First-principles data

At the r2SCAN ΔSCF on r2SCAN+rVV10 geometries level, a surface Si atom (bonded to 3 Si, and to Cl of the adsorbate; 1.2 Å below the adsorbate-free surface's top heavy atom) beside reacted MoO2Cl2 (split into ClMoO2 (on Si) and Cl (on Si)) on adsorbate-free Si(111) (2×2) surface with adatoms and rest atoms (adsorbed at an areal density of 0.65/nm²) (remark: its lab check passed, but had no case like this; the real surface's full reconstruction is left out; other products may be lower; less sure, as electrons probably drifted into a level that the hole pulls down) shows a core-level Si 2p3/2 binding energy (from the vacuum level of the adsorbate-free surface, calibrated to one measured line) of 104.95 eV, a core-level Si 2p3/2 binding-energy shift (relative to the substrate's own line) of 0.87 eV and a final-state (screening) part of the Si 2p3/2 shift (relative to the substrate's own line) of 0.26 eV.
At the r2SCAN ΔSCF on r2SCAN+rVV10 geometries level, a surface Si atom (bonded to 4 Ni and Si, and to Cl of the adsorbate; level with the adsorbate-free surface's top heavy atom) beside intact adsorbed GeCl4 on bare NiSi(010), in the setting Pnma, whose b is the shortest axis (coverage 0.89 per nm²) (remark: its lab check passed, but had no case like this; the thin slab distorts; the surface is metastable, as it has a lower form; partly dissociated, with a bond stretched by over 18%; at best metastable, as a reacted form is lower) shows a core-level Si 2p3/2 binding energy (from the Fermi level, calibrated to one measured line) of 99.97 eV, a core-level Si 2p3/2 binding-energy shift (relative to the substrate's own line) of 0.41 eV, an initial-state part of the Si 2p3/2 shift (relative to the substrate's own line) of 0.34 eV and a final-state (screening) part of the Si 2p3/2 shift (relative to the substrate's own line) of 0.07 eV.
At the HSE06 ΔSCF on r2SCAN+rVV10 geometries level, a Si atom (in C4H12N2Si; bonded to H and 2 N, and to N of the surface) of the adsorbed product of the step N-SiH(NMe2)2* + H → N-SiH(NMe2)(NMeCH2)* + H2 (earlier: SiH(NMe2)3 binds at N-H and loses NMe2 as HNMe2) on β-Si3N4(0001) with 6.0 NH2 and 6.0 NH per nm² (coverage 0.67 per nm²) (remark: its lab check passed, but had no case like this; the product may have lower forms) shows a core-level Si 2p3/2 binding energy (from the vacuum level of the adsorbate-free surface, calibrated to one measured line) of 105.18 eV and a core-level Si 2p3/2 binding-energy shift (relative to the substrate's own line) of 0.50 eV.
At the r2SCAN ΔSCF on r2SCAN+rVV10 geometries level, a Si atom (in ClH2Si; bonded to 2 H and Cl, and to Ge of the surface) of reacted SiH2Cl2 (split into ClH2Si (on Ge) and Cl (on Si)) on clean Si₀.₅Ge₀.₅(100)-p(2×2) with buckled dimers (adsorbed at an areal density of 0.82/nm²) (remark: its lab check passed, but had no case like this; one random arrangement of the alloy; other products may be lower) shows a core-level Si 2p3/2 binding energy (from the vacuum level of the adsorbate-free surface, calibrated to one measured line) of 105.95 eV, a core-level Si 2p3/2 binding-energy shift (relative to the substrate's own line) of 1.74 eV, an initial-state part of the Si 2p3/2 shift (relative to the substrate's own line) of 0.64 eV and a final-state (screening) part of the Si 2p3/2 shift (relative to the substrate's own line) of 1.10 eV.
According to PBEsol ΔSCF on r2SCAN+rVV10 geometries, a Si atom (in Br3Si; bonded to 3 Br, and to O of the surface) of reacted SiBr4 (split into Br3Si (on Hf and O) and Br (on Hf)) on bare monoclinic HfO2(-111) (coverage 0.76 per nm²) (remark: its lab check passed, but had no case like this; other products may be lower) has a core-level Si 2p3/2 binding energy (from the vacuum level of the adsorbate-free surface, calibrated to one measured line) of 108.50 eV.
According to RPBE ΔSCF on r2SCAN+rVV10 geometries, a surface Si atom (bonded to 3 Co and 3 Si, and to O of the adsorbate; 0.1 Å below the adsorbate-free surface's top heavy atom) beside intact adsorbed Co2(CO)8 on clean Si-Co-Si trilayer-terminated CoSi₂(111) (adsorbed at an areal density of 0.91/nm²) (remark: its lab check passed, but had no case like this; at best metastable, as a reacted form is lower) has a core-level Si 2p3/2 binding energy (from the Fermi level, calibrated to one measured line) of 99.78 eV and a core-level Si 2p3/2 binding-energy shift (relative to the substrate's own line) of 0.29 eV.
According to HSE06 ΔSCF on r2SCAN+rVV10 geometries, a surface Si atom (bonded to O and 2 C, and to O of the adsorbate; 1.2 Å below the adsorbate-free surface's top heavy atom) beside reacted EtCOOH (turned into C4H9O2 (with CH3 from the slab, on Si)) on a-SiO₂ carrying 2.1 trimethylsilyloxy groups and 2.1 OH per square nanometre (adsorbed at an areal density of 0.69/nm²) (remark: its lab check passed, but had no case like this; one small patch, and a learned potential made the glass; the surface is metastable, as it has a lower form; other products may be lower) has a core-level Si 2p3/2 binding energy (from the vacuum level of the adsorbate-free surface, calibrated to one measured line) of 106.23 eV and a core-level Si 2p3/2 binding-energy shift (relative to the substrate's own line) of -2.19 eV.